{"formula": "KFeGe2O6", "sg": "C2/c", "xc": "r²SCAN+U", "hole effective mass along the b axis [mₑ]": 5.4, "hole mass 10° off the a-axis [mₑ]": 5.6, "hole effective mass m_h* at 10° from the (001) normal [mₑ]": 23}
{"formula": "Rb2B2P2S9", "sg": "Pmn21", "xc": "r²SCAN+rVV10", "hole effective mass along the a axis [mₑ]": 0.37, "hole effective mass along the b axis [mₑ]": 14, "m*_h,∥c [mₑ]": 18}
{"formula": "BaPb2Te3", "sg": "Immm", "xc": "r²SCAN+rVV10", "hole effective mass along the a axis [mₑ]": 0.20, "m*_h,∥c [mₑ]": 0.37, "hole effective mass along the b axis [mₑ]": 0.77}
{"formula": "MgMnF6", "sg": "P-31c", "xc": "r²SCAN+U", "hole effective mass in the ab plane [mₑ]": 12, "m*_h,∥c [mₑ]": 4.6}